r2SCAN predicts that CdTe (F-43m) with N replacing 1.56% of the Te atoms (2.3×10²⁰ cm⁻³) (periodic doping, neutral charge state, lattice vectors held at pristine r2SCAN+rVV10 values, SOC off) (remark: not checked against measurements) has a Fermi level below the valence band edge (undoped host with as many holes in rigid bands) of 0.081 eV and a density of states at the Fermi level (undoped host with as many holes in rigid bands) of 4.3e+21 per eV per cm³.